PBEsol at r2SCAN's lattice run on Si (silicon), nearest-neighbor Ge(Si)–Oᵢ pair, charge 0, C1 but nearly Cs symmetry, local vibrational mode: the highest of 2, an asymmetric Si-O-Si stretch finished: harmonic vibrational frequency (64-site supercell, single k-point) = 1070 1/cm
rev-vdW-DF2 run on α-cristobalite SiO₂(101) with a single-silanol density of 4.9 nm⁻², band of the O-H stretch of OH bonded to Hf and Si (one mode per cell) at the reacting site after the step Hf-O-H* + SiH3(NiPr2) → Hf-O-SiH3* + HNiPr2 (earlier: HfCl4 binds at O-H and loses Cl as HCl, then H2O replaces the grafted group's Cl with OH, releasing HCl (three times)), slab model with a cell area of 1.6 nm² (remark: such values missed their lab check in r2SCAN+rVV10; the product may have lower forms) finished: harmonic vibrational wavenumber ν̃ = 3575 1/cm